First-principles data

Q: What does DD-r2SCANH with spin-orbit coupling give for InGaO2 (space group Ima2)?
A: The E_g^dir − E_g (DD-r2SCANH) is 0.67 eV.

Task: estimate the HSE06 result for InYTe2 (space group R-3m).
Answer: magnetic moment per atom 0.00 μB per atom

Q: What does r2SCAN give for the (01-12) surface of Zn7Ta6 (space group R-3m)?
A: The work function φ is 4.29 eV.

Q: What does r2SCAN give for ZnMn2N (space group Cmcm)?
A: The largest atom-resolved magnetic moment is 3.16 Bohr magnetons, the magnetisation μ_0M is 0.00 T, the absolute DOS spin polarization at E_F is 0.00 % and the energy gain of the FM state over the most stable alternative spin configuration is -218 meV per magnetic atom.

Task: estimate the r2SCAN, from the optical spectrum result for W8Ti (space group I4/mmm).
Answer: ħω_p (Drude) 5.87 eV

Task: estimate the r2SCAN result for RbSm(CO3)2 (space group C2/c).
Answer: high-frequency dielectric constant ε_∞ (r2SCAN) 2.74

Task: estimate the r2SCAN result for the (11-20) surface of Co5Fe (space group P-3m1).
Answer: specific surface energy 2.51 J/m^2

Task: estimate the r2SCAN result for Sr3AlN3 (space group P63/m).
Answer: bulk modulus 63 GPa

Task: estimate the r2SCAN result for Mn2TiO4 (space group P4322).
Answer: calculated density 4.59 g/cm3, formation energy with respect to competing phases 8 meV/atom and cohesive energy of the solid 5.77 eV/atom
Experiment gives Mn2TiO4 (P4322) a density of 4.49 g/cm³ (α).

Q: What does r2SCAN give for the (011) surface of AlGaO3 (space group Pna21) (remark: may be polar)?
A: The specific surface energy is 1.31 J/m^2.

Task: estimate the HSE06 result for SrPd3O6 (space group Cmmm).
Answer: magnetic moment per atom 0.00 μB per atom

Q: What does r2SCAN give for the (10-17) surface of ordered Zr0.8Ti0.2N (space group R-3m)?
A: The specific surface energy is 1.75 J/m^2.

Q: What does r2SCAN+rVV10 give for AlZn2CuTe4 (space group I-42m)?
A: The shear modulus of elasticity is 26 GPa and the Young's modulus is 68 GPa.

Task: estimate the the Bethe-Salpeter equation for an X-ray absorption spectrum (on r2SCAN's bands) result for K4PdP2O8 (space group P-1) (remark: at one of O's 4 sites).
Answer: BSE absorption cross-section at the first O K-edge peak 1.46 Mb

Task: estimate the r2SCAN result for Nb3B4 (space group Immm).
Answer: clean-limit London penetration depth (r2SCAN, with any spin-orbit correction) 39 nm, clean-limit coherence length (r2SCAN, with any SOC correction) 3485 nm, λ × mean-squared phonon energy from r2SCAN (SOC correction included, if any) 756 meV² and logarithmic average phonon frequency ω_log in r2SCAN, including any spin-orbit correction 35.9 meV

Task: estimate the r2SCAN result for the (100) surface of Mo3Os2C (space group P4132).
Answer: specific surface energy 2.88 J/m^2